Calculated properties

TaNb3Ni4Ga4 [P-43m] by PBE0-1/3 (remark: doubtful: it includes the strain energy of another functional's geometry) → energy of mixing from TaNiGa and NbNiGa in the F-43m structure -0.271 meV/atom